crystal & space group & case & functional & remark & result \\
\hline
1T-vanadium(IV) selenide & - & vanadium-site Sn, 1 in 9 & r2SCAN+D3(BJ) & not the ground state; doubtful & a-axis length 3.428 Å; cell length c 6.022 Å; mean dopant–neighbour distance over the 6 closest atoms 2.645 Å; ΔV$_{atom}$/V$_{atom}$ 0.439 % \\
TiSi$_2$ (titanium disilicide) & P3$_2$12 & Ti-site Sn, 1 in 9 & r²SCAN & - & a-axis length 4.756 Å; cell length c 6.614 Å; mean dopant–neighbour distance over the 10 closest atoms 2.861 Å; ΔV$_{atom}$/V$_{atom}$ 2.962 % \\
SrPdGa2 & R-3m & - & PBEsol & - & a-axis length 4.305 Å; cell length c 16.49 Å; density ρ 6.277 g/cm^3; mean nearest-neighbour distance 2.739 Å; smallest interatomic separation 2.561 Å \\
Ti$_4$GaC$_2$Se & P$\bar{6}$m2 & Ti-site Zr (site 2 of 2), 1 in 16 & r²SCAN & - & a-axis length 3.187 Å; cell length c 12.51 Å; mean dopant–neighbour distance over the 3 closest atoms 2.268 Å; ΔV$_{atom}$/V$_{atom}$ 1.493 % \\